DFT results

We ran r2SCAN+U on tetragonal CoPa₂MoO₈ (space group I4̄, No. 82) and found that its magnetization M is 0.08 Bohr magnetons per atom.
When ScNi7 (space group P-6m2) is calculated with DFT-r2SCAN, the magnetization M is 0.43 Bohr magnetons per atom.
We ran DFT-r2SCAN on orthorhombic Ti₃Ta (space group Pmm2, No. 25) and found that its magnetization M is 0.07 Bohr magnetons per atom.
We ran DFT-r2SCAN on La2Ir4BiSb3 (space group P-4m2) and found that its magnetization M is 0.08 Bohr magnetons per atom.
We ran DFT-r2SCAN on monoclinic YCu₂O₄ (space group C2/c, No. 15) and found that its magnetization M is 0.00 Bohr magnetons per atom.
We ran r2SCAN+rVV10 on orthorhombic Cs₂Rh₃S₄ (space group Fmmm, No. 69) and found that its magnetization M is 0.00 Bohr magnetons per atom.
When triclinic FeCo₇Ir₂ (space group P1̄, No. 2) is calculated with DFT-r2SCAN, the magnetization M is 1.76 Bohr magnetons per atom.
We ran r2SCAN+U on rhombohedral CsBe₂VF₈ (space group R3̄, No. 148) and found that its magnetization M is 0.17 Bohr magnetons per atom.